formula  space group  system  method  result
Al1 Mo1 Nb1 O7  No. 76  -  r²SCAN+rVV10  mass per unit volume 4.77 g/cm3; energy relative to competing phases 41 meV/atom; cohesive energy 6.32 eV atom⁻¹
W2Te3  P4/nmm  -  r²SCAN+rVV10  mass per unit volume 9.61 g/cm3; energy relative to competing phases 348 meV/atom; cohesive energy 4.62 eV atom⁻¹; density of states at the Fermi level 0.67 per eV per atom
Ta2PtSn3  P-3m1  -  DFT-r2SCAN  mass per unit volume 10.45 g/cm3; energy relative to competing phases 87 meV/atom; cohesive energy 5.43 eV atom⁻¹; density of states at the Fermi level 0.36 per eV per atom
Ga1 Ge4 Nb1 Rb12 S18  No. 8  -  r²SCAN+rVV10  mass per unit volume 3.13 g/cm3; energy relative to competing phases 40 meV/atom; cohesive energy 3.72 eV atom⁻¹
Au1 Ga3 O6  No. 11  -  DFT-r2SCAN  mass per unit volume 7.20 g/cm3; energy relative to competing phases 38 meV/atom; cohesive energy 4.46 eV atom⁻¹
Mo1 P2 S2  No. 156  -  r²SCAN+rVV10  mass per unit volume 3.80 g/cm3; energy relative to competing phases 27 meV/atom; cohesive energy 4.42 eV atom⁻¹
As4 Cs1 Sr4 Y1  No. 1  spin polarisation off  DFT-r2SCAN  mass per unit volume 3.46 g/cm3; cohesive energy 3.49 eV atom⁻¹
Ir1 O4 Si1  No. 65  -  DFT-r2SCAN  mass per unit volume 8.49 g/cm3; energy relative to competing phases 114 meV/atom; cohesive energy 5.73 eV atom⁻¹; density of states at the Fermi level 0.22 per eV per atom
Fe1 S2 V1  No. 15  -  r²SCAN+rVV10  mass per unit volume 4.63 g/cm3; energy relative to competing phases 48 meV/atom; cohesive energy 4.90 eV atom⁻¹
C1 O2 Si2  No. 4  -  r²SCAN+rVV10  mass per unit volume 2.71 g/cm3; energy relative to competing phases 323 meV/atom; cohesive energy 6.25 eV atom⁻¹
Mo1 N4 Ti2  No. 38  -  DFT-r2SCAN  mass per unit volume 5.81 g/cm3; cohesive energy 6.20 eV atom⁻¹; density of states at the Fermi level 0.17 per eV per atom
LuOsPd  P1  -  DFT-r2SCAN  mass per unit volume 14.68 g/cm3; energy relative to competing phases 114 meV/atom; cohesive energy 6.08 eV atom⁻¹; density of states at the Fermi level 0.65 per eV per atom
As3 In4 Na1  No. 164  -  r²SCAN+rVV10  mass per unit volume 5.30 g/cm3; energy relative to competing phases 67 meV/atom; cohesive energy 2.90 eV atom⁻¹; density of states at the Fermi level 0.12 per eV per atom
Cd1 Mg1 O3 Zn1  No. 169  -  DFT-r2SCAN  mass per unit volume 5.45 g/cm3; energy relative to competing phases 73 meV/atom; cohesive energy 4.01 eV atom⁻¹
Co2 Ir1 Mn1  No. 119  -  DFT-r2SCAN  mass per unit volume 12.26 g/cm3; energy relative to competing phases 173 meV/atom; cohesive energy 5.01 eV atom⁻¹; density of states at the Fermi level 0.71 per eV per atom
Al1 Ca3 Dy1 O12 Ti3  No. 7  -  B3LYP  mass per unit volume 4.83 g/cm3; energy relative to competing phases 31 meV/atom
MgMoO4  Cmcm  no spin  DFT-r2SCAN  mass per unit volume 3.90 g/cm3; cohesive energy 5.60 eV atom⁻¹
Ag2 Au4 Ra1  No. 15  -  DFT-r2SCAN  mass per unit volume 12.81 g/cm3; energy relative to competing phases 26 meV/atom; cohesive energy 3.33 eV atom⁻¹; density of states at the Fermi level 0.27 per eV per atom
Mo1 N5 Zr3  No. 81  -  DFT-r2SCAN  mass per unit volume 6.43 g/cm3; energy relative to competing phases 60 meV/atom; cohesive energy 6.66 eV atom⁻¹
V2MoO7  P-1  -  r²SCAN+U+rVV10  mass per unit volume 3.75 g/cm3; energy relative to competing phases 35 meV/atom
Ge1 O3 Ti1  No. 148  -  r²SCAN+U+rVV10  mass per unit volume 4.05 g/cm3; energy relative to competing phases 119 meV/atom
Nb1 Sb2 Ta1  No. 11  -  r²SCAN+rVV10  mass per unit volume 10.16 g/cm3; energy relative to competing phases 74 meV/atom; cohesive energy 5.40 eV atom⁻¹; density of states at the Fermi level 0.36 per eV per atom
In1 N3 Zn3  No. 194  -  DFT-r2SCAN  mass per unit volume 7.03 g/cm3; energy relative to competing phases 64 meV/atom; cohesive energy 3.01 eV atom⁻¹; density of states at the Fermi level 0.01 per eV per atom
Bi1 Mo3  No. 139  -  r²SCAN+rVV10  mass per unit volume 10.31 g/cm3; energy relative to competing phases 121 meV/atom; cohesive energy 5.02 eV atom⁻¹; density of states at the Fermi level 0.25 per eV per atom
CrVF8  C2/m  -  r²SCAN+U+rVV10  mass per unit volume 3.04 g/cm3; energy relative to competing phases 15 meV/atom
F8 Nb1 Ni1  No. 18  -  r²SCAN+U+rVV10  mass per unit volume 4.29 g/cm3; energy relative to competing phases 29 meV/atom
B2 Cu3 Si3  No. 2  -  DFT-r2SCAN  mass per unit volume 4.79 g/cm3; energy relative to competing phases 124 meV/atom; cohesive energy 4.69 eV atom⁻¹; density of states at the Fermi level 0.22 per eV per atom
Ga1 Si2 V1  No. 129  -  DFT-r2SCAN  mass per unit volume 5.26 g/cm3; energy relative to competing phases 108 meV/atom; cohesive energy 4.45 eV atom⁻¹; density of states at the Fermi level 0.38 per eV per atom
Bi1 In2 Se1  No. 166  spin polarisation off  r²SCAN+rVV10  mass per unit volume 7.86 g/cm3; cohesive energy 2.88 eV atom⁻¹; density of states at the Fermi level 0.369 per eV per atom
Mo1 N5 W2  No. 8  -  DFT-r2SCAN  mass per unit volume 10.66 g/cm3; cohesive energy 6.16 eV atom⁻¹; density of states at the Fermi level 0.05 per eV per atom
perovskite MgNi3C  -  -  DFT-PBEsol  mass per unit volume 6.57 g/cm3; energy relative to competing phases 45 meV/atom; density of states at the Fermi level 1.07 per eV per atom
Ca2 O7 Os2  No. 152  -  DFT-r2SCAN  mass per unit volume 7.06 g/cm3; energy relative to competing phases 5 meV/atom; cohesive energy 5.68 eV atom⁻¹